Sr8Pd5Au in I-4 by HSE06 => formation enthalpy -0.59 eV atom⁻¹
Bi2 S1 Sb4 Te8 in Cm, sheet, 2 layers thick by LDA => E_vac − E_CBM 4.78 eV
Ag2 Cu1 Ni4 in Cmcm by r2SCAN => average bond length from Ag to its 12 closest atoms 2.686 Å
Ga3P2As in P63mc, Cd substituting for Ga (next to 1 As and 3 P), 1 in 24 by r²SCAN+D3(BJ)-ATM => energy of substitution 1.46 eV
ScGaSi2O7 in C2 by r2SCAN => mass per unit volume 3.925 g cm⁻³, average nearest-neighbour interatomic distance 1.698 Å, cell parameter a 6.375 Å, unit cell dimension b 8.286 Å, c lattice constant 4.637 Å, angle β between the conventional lattice vectors a and c 102.3 °
CuBSSe in I212121 by HSE06 => B_0 103 GPa
Pd2 Pt5 Zn1 in I4/mmm, aluminum-for-platinum substitution (Al_Pt) (next to 8 Pt and 4 Zn), on 1 of 25 sublattice sites by optPBE-vdW => energy of substitution -2.18 eV
Si3 Sn1 in Cm by r2SCAN => V/N 25.4 A^3/atom